Experiment gives SrAl4O7 (C2/c) an optical gap of 5.11 eV (powder, doped with 15% Dy3+, combustion synthesis, UV absorption). With GGA-PBEsol, we obtain for Lu substituting for Sr in strontium dialuminate (SrAl<sub>4</sub>O<sub>7</sub>) (space group C2/c) (1 in 4) a theoretical largest eigenvalue gap in the neighborhood of the Fermi level of 3.687 eV and a theoretical energy separation between the highest filled and lowest empty states of 0.000 eV. With HSE, we obtain for Sc substituting for Zr in K2Li2ZrTe4 (space group C222) (1 in 4) a theoretical largest eigenvalue gap in the neighborhood of the Fermi level of 2.023 eV and a maximum local spin moment of 0.161 μB. Experiment gives BaMoO4 (scheelite, I41/a) an optical gap of 4.47 eV (powder, ball-milled 30 min at 850 rpm, crystallite size 27 nm, UV-Vis absorption). Calculations on barium molybdate (BaMoO<sub>4</sub>) (space group I4<sub>1</sub>/amd) with RS-DDH yield a theoretical largest eigenvalue gap in the neighborhood of the Fermi level of 7.014 eV and a theoretical energy separation between the highest filled and lowest empty states of 7.014 eV. With r2SCANh, we obtain for Al<sub>2</sub>As<sub>6</sub>GaIn<sub>3</sub> (space group Cm) a theoretical largest eigenvalue gap in the neighborhood of the Fermi level of 1.302 eV and a theoretical energy separation between the highest filled and lowest empty states of 1.302 eV. With HSE, we obtain for Sb substituting for Se (site 1 of 4) in Zn3SSe2 (space group Cm) (1 in 12) a theoretical largest eigenvalue gap in the neighborhood of the Fermi level of 1.723 eV and a theoretical energy separation between the highest filled and lowest empty states of 0.000 eV. With GW (G₀W₀@r2SCAN), we obtain for Ga5Al2As2Sb5 (space group P1) a theoretical largest eigenvalue gap in the neighborhood of the Fermi level of 0.982 eV and a theoretical energy separation between the highest filled and lowest empty states of 0.982 eV. In experiments on Al2O3 (C2/m), the band gap is 7.4 eV (θ). Calculations on theta-alumina with HSE06@PBE yield a theoretical largest eigenvalue gap in the neighborhood of the Fermi level of 6.601 eV and a theoretical energy separation between the highest filled and lowest empty states of 6.601 eV. Measurements on Mg2GeO4 (spinel, Fd-3m) find an optical gap of 5.1 eV (film, spectroscopic ellipsometry). With r²SCAN, we obtain for In substituting for Ge in Mg2GeO4 (space group Fd-3m) (1 in 8) a theoretical largest eigenvalue gap in the neighborhood of the Fermi level of 3.925 eV and a theoretical energy separation between the highest filled and lowest empty states of 0.000 eV.